Computed values

Formula & Symmetry & Functional & Remark & Top optical phonon [cm-1] \\
\hline
ferric arsenate & No. 109 & GGA-PBEsol & without LO-TO splitting & 786 \\